1. RbTlS(11$\bar{2}$0) surface (P3m1, No. 156), thickness t = 8.6 Å: PBEsol surface formation energy 0.23 J m⁻²
2. CaCu4P2 (P42/mnm), (001) surface, 3.7 Å film: BLYP CBM depth below vacuum 3.06 eV
3. FeSbSe (P2$_{1}$/c, No. 14): WC (remark: doubtful: it includes the strain energy of another functional's geometry) ΔH$_{f}$ -0.36 eV per atom
4. C15 NbCo$_{2}$ (Fd$\bar{3}$m, No. 227), La$_{\mathrm{Nb}}$, 1 in every 8 substituted: SevenNet-l3i5 (machine-learned potential) substitutional energy 0.84 eV
5. MgIn$_{7}$La$_{4}$Pt$_{2}$Li$_{2}$ (P1, No. 1): HSE06 (remark: doubtful: it includes the strain energy of another functional's geometry) ΔH$_{f}$ -0.66 eV per atom
6. Li, thin film exposing the (0001) face, ~15 Å thick, outermost Li replaced by Ag: LDA calculated VBM–CBM gap 0.00 eV
7. CsCO$_{3}$ (R$\bar{3}$c, No. 167), Va$_{\mathrm{Cs}}^{0}$, 40-atom simulation cell, with respect to the elemental phases: WC (remark: doubtful: it includes the strain energy of another functional's geometry) formation enthalpy 3.43 eV
8. Hf$_{2}$RhAl$_{3}$ (R$\bar{3}$m, No. 166): HSE06 density of states within about 0.4 eV of the Fermi energy 0.518 states/eV per atom